Simulation summary

1. (010) Cu2GeSe3 surface (Cc, No. 9), 17.6 Å slab: DFT-PBEsol surface energy 0.43 J/m²
2. Hf2SSe2Te (Pm, No. 6): PBE+D3(BJ) a-axis lattice constant 6.288 angstrom, unit-cell parameter b 3.720 angstrom, unit-cell parameter c 6.446 angstrom, ρ 7.430 g/cm³, mean distance to the closest neighbouring atom 2.631 angstrom, interaxial angle β in the conventional cell 90.72 °
3. Ga2AlN3 (I-4m2), neutral Al vacancy, 30-atom cell: DFT-PBEsol total spin moment per cell 3 Bohr magnetons, max. atomic spin moment ms 0.412 Bohr magnetons
4. (110) CuAlTe2 surface (I-42d, No. 122), 4.3 Å slab: SevenNet-0 (machine-learned potential) surface energy 0.24 J/m²